r2SCAN-D4/SMD//B3LYP-D4 with no outer waters and a literature proton hydration energy run on the aqueous equilibrium [Ni(C3H4N2)2(H2O)4]²⁺ ⇌ [Ni(C3H4N2)2(OH)(H2O)3]⁺ + H⁺, ligand, in any protonation state: imidazole (remark: the same calculation in ωB97M-V/SMD missed its lab check; the method's mean absolute error on like measurements is 4.0 log units) finished: pKa (25 °C) = 12.2